DFT results

* a-InGaZnO<sub>4</sub> (cooling rate 270 K/ps), Zn atom (bonded to 4 O at 1.93 to 2.12 Å), quenched sample no. 6, free of defects: HSE06 on r2SCAN geometries (remark: such values missed their lab check; a learned potential made the glass) nuclear quadrupole coupling constant C_Q of ⁶⁷Zn 25.4 MHz